{"compound": "U-Co-Al compound UCoAl4", "space_group": "No. 189", "system": "+1% uniaxial strain along [0001]", "method": "r2SCAN meta-GGA", "remark": "doubtful", "magnetic moment [μB/atom]": 0.4}
{"compound": "Rb2NaMnH6", "space_group": "P-3m1", "method": "AM05", "magnetic moment [μB/atom]": 0.2}
{"compound": "Fe-Co-Pd-Ni compound Fe2Co3PdNi2", "space_group": "No. 65", "method": "DFT-LDA", "magnetic moment [μB/atom]": 1.4}
{"compound": "Mn2Co4AlSi (manganese cobalt aluminum silicide)", "space_group": "No. 166", "method": "DFT (PBEsol)", "magnetic moment [μB/atom]": 1.1}
{"compound": "Lu4Sc2IrO12 (lutetium scandium iridium oxide)", "space_group": "No. 1", "method": "r2SCAN meta-GGA", "magnetic moment [μB/atom]": 0.2}
{"compound": "Mo-Co-Ir compound Mo12Co3Ir", "space_group": "No. 202", "method": "rMS-RPBEl", "magnetic moment [μB/atom]": 0.4}
{"compound": "CrSCl", "space_group": "P3m1", "method": "HLE17", "magnetic moment [μB/atom]": 1.0}
{"compound": "SiMnSe4", "space_group": "No. 12", "system": "+0.5% biaxial strain in the (100) plane", "method": "r2SCAN+rVV10", "magnetic moment [μB/atom]": 0.5}
{"compound": "EuAgTeF", "space_group": "P4/nmm", "system": "on the lattice of EuAgSeF", "method": "DFT (PBEsol)", "magnetic moment [μB/atom]": 1.8}
{"compound": "Co-Cu-Al compound Co2CuAl", "space_group": "No. 123", "method": "PBEsol+SOC", "magnetic moment [μB/atom]": 0.5}
{"compound": "hexagonal gadolinium oxide", "system": "+3.6% shear strain between [11-20] and [1-100]", "method": "HSE06 hybrid DFT", "magnetic moment [μB/atom]": 2.8}
{"compound": "La-Fe-Co compound LaFeCo", "space_group": "No. 74", "method": "GAM", "magnetic moment [μB/atom]": 1.0}
{"compound": "LiLa2FeO6 (lithium lanthanum iron oxide)", "space_group": "No. 148", "system": "+0.75% uniaxial strain along [0001]", "method": "LDA+U", "remark": "not the ground state", "magnetic moment [μB/atom]": 0.3}
{"compound": "Fe-Ga-Al compound Fe6Ga2Al", "space_group": "No. 12", "method": "DFT-LDA", "magnetic moment [μB/atom]": 1.5}
{"compound": "PuB12", "space_group": "Fm-3m", "system": "+3% uniaxial strain along [001]", "method": "HSE12s", "magnetic moment [μB/atom]": 0.4}
{"compound": "NaFe2BiO6 (sodium iron bismuth oxide)", "space_group": "No. 146", "system": "spins alternating (0001) planes", "method": "HLE17", "magnetic moment [μB/atom]": 0.2}